Calculated properties

Within HSE06 (relaxed in HSE06) + transition-state theory with r²SCAN prefactors, O vacancy in low-density a-InGaZnO4 (density 5.24 g/cm³) (model 6 (168 atoms/cell)) (remark: a learned potential made the glass; not checked against measurements; corrected for the glass's own relaxation) is found to have an Ea from an Arrhenius fit of the defect diffusivity over 100–400 °C, charge state +2 of 1.79 eV and a base-10 logarithm of the diffusivity prefactor D0 in cm²/s in the +2 charge state, 100–400 °C of -0.4.
Within DD-PBE0 + transition-state theory with r²SCAN prefactors, O-vacancy defect in an a-In-Ga-O film composition of In:Ga = 1:1 (atomic) (model 1 (180 atoms/cell)) (remark: a learned potential made the glass; not checked against measurements) is found to have an Ea from an Arrhenius fit of the defect diffusivity over 100–400 °C, charge state +2 of 1.53 eV and a base-10 logarithm of the diffusivity prefactor D0 in cm²/s in the +2 charge state, 100–400 °C of -1.5.
interstitial H in amorphous In-Ga-Zn oxide (In:Ga:Zn = 5:1:3) (mean over samples) was studied in HSE06 (relaxed in HSE06) + transition-state theory with r²SCAN prefactors (remark: a learned potential made the glass; the activation energy is too high, to judge by measurements), where its Ea from an Arrhenius fit of the defect diffusivity over 100–400 °C, charge state +1 equals 1.37 eV.
Within HSE06 + transition-state theory with r²SCAN prefactors, an O vacancy in amorphous In-Ga-Zn oxide (In:Ga:Zn = 2:1:1) (171-atom sample no. 2) (remark: a learned potential made the glass; not checked against measurements; corrected for the glass's own relaxation) is found to have an Ea from an Arrhenius fit of the defect diffusivity over 100–400 °C, charge state +2 of 1.03 eV and a base-10 logarithm of the diffusivity prefactor D0 in cm²/s in the +2 charge state, 100–400 °C of -2.2.